{"formula": "2H-tungsten diselenide", "sg": "P63/mmc, #194", "case": "defect pair of a tungsten monovacancy and a hydrogen interstitial (V_{W}–H_{i}), 2H polytype, at the measured lattice, charge -1, atom: W with 1 H at 1.86 Å and 6 Se at 2.53 to 2.55 Å, 1.9 Å from the defect", "xc": "HSE06 ΔSCF on r2SCAN geometries", "remark": "such values missed their lab check, which had only other elements; the ground state's spin is unsure", "E_B(W 4f) − E_B(W 4f, perfect crystal) [eV]": -0.23}
{"formula": "2H-tungsten disulfide", "sg": "P63/mmc, #194", "case": "defect pair of nitrogen incorporated on the sulfur sublattice and a sulfur monovacancy (N_{S}–V_{S}), 2H polytype, at the measured lattice, charge +1, atom: W with 1 N at 1.94 Å and 4 S at 2.37 to 2.38 Å, 1.9 Å from the defect", "xc": "HSE06 ΔSCF on r2SCAN geometries", "remark": "such values missed their lab check, which had only other elements", "E_B(W 4f) − E_B(W 4f, perfect crystal) [eV]": 0.71}